Simulation summary

ZrTi3Pb2O4 [Amm2] was studied in r2SCAN+rVV10, where its D(E) averaged from about 0.4 eV below to about 0.4 eV above E_F equals 0.537 states/eV per atom, its spin polarization around the Fermi energy equals 65.46 %, its largest local spin magnetic moment μ_spin equals 0.765 μB and its E_mix (ref. Zr2PbO2 and Ti2PbO2, both I4/mmm) equals 1.151 meV atom⁻¹.

antiperovskite Sc3InC [Pm-3m] was studied in DFT-LDA, where its D(E) averaged from about 0.4 eV below to about 0.4 eV above E_F equals 0.356 states/eV per atom.

Within r²SCAN, Rh2IrCu3 [Amm2, No. 38] is found to have a D(E) averaged from about 0.4 eV below to about 0.4 eV above E_F of 1.055 states/eV per atom and a highest Γ-point phonon frequency of the simulation cell of 254.3 1/cm.

Co2NiCu3Sn6 [R-3, No. 148] (at 4 GPa) was studied in DFT-LDA, where its D(E) averaged from about 0.4 eV below to about 0.4 eV above E_F equals 0.559 states/eV per atom.

Mg4ScAg3 [Im-3m, No. 229] was studied in HSE, where its D(E) averaged from about 0.4 eV below to about 0.4 eV above E_F equals 0.384 states/eV per atom.

Ta4Nb4MnFe [Cmmm, No. 65] was studied in HSE, where its D(E) averaged from about 0.4 eV below to about 0.4 eV above E_F equals 0.578 states/eV per atom and its highest Γ-point phonon frequency of the simulation cell equals 281.4 1/cm.

Within r²SCAN, FeRuCuAl3 [I4/mmm, No. 139] is found to have a D(E) averaged from about 0.4 eV below to about 0.4 eV above E_F of 0.587 states/eV per atom, a highest Γ-point phonon frequency of the simulation cell of 390.1 1/cm and an E_mix (ref. Fe2CuAl3 and Ru2CuAl3, both P4/mmm) of 16.09 meV atom⁻¹.

Within HSE, LiMg3Zn6Al2 [R3m] is found to have a D(E) averaged from about 0.4 eV below to about 0.4 eV above E_F of 0.256 states/eV per atom and an E_mix (ref. Mg2Zn3Al and Li2Zn3Al, both R-3m) of -9.686 meV atom⁻¹.

Within vdW-DF3-opt1, o-MAX TiMo2AlC2 is found to have a D(E) averaged from about 0.4 eV below to about 0.4 eV above E_F of 0.446 states/eV per atom.

Within BEEF-vdW, HfZrAuCu [Cmm2, No. 35] is found to have a D(E) averaged from about 0.4 eV below to about 0.4 eV above E_F of 0.538 states/eV per atom.

Within HSE, Cd5Sn3Se8 [R-3m, No. 166] (biaxially strained by -1.5% in the (0001) plane) is found to have a D(E) averaged from about 0.4 eV below to about 0.4 eV above E_F of 0.120 states/eV per atom, an energy relative to the unstrained structure of 3.385 meV atom⁻¹ and a mean in-plane stress (negative in compression) of -1.486 GPa.

Within rev-vdW-DF2, HfZr3Se6Te2 [P3m1, No. 156] (biaxially strained by -0.75% in the (0001) plane) is found to have a D(E) averaged from about 0.4 eV below to about 0.4 eV above E_F of 0.241 states/eV per atom.

Within DFT-LDA, CrPt4Pd [Pmmm, No. 47] is found to have a D(E) averaged from about 0.4 eV below to about 0.4 eV above E_F of 1.334 states/eV per atom, a spin polarization around the Fermi energy of 17.02 % and a largest local spin magnetic moment μ_spin of 1.264 μB.

Within optB88-vdW, YZnIn2 [C2/m, No. 12] is found to have a D(E) averaged from about 0.4 eV below to about 0.4 eV above E_F of 0.382 states/eV per atom.

MgHfIr2 [Immm] was studied in optPBE-vdW, where its D(E) averaged from about 0.4 eV below to about 0.4 eV above E_F equals 0.268 states/eV per atom.

LaAg2Zn2 [Fmmm, No. 69] was studied in GGA-PBEsol, where its D(E) averaged from about 0.4 eV below to about 0.4 eV above E_F equals 0.706 states/eV per atom.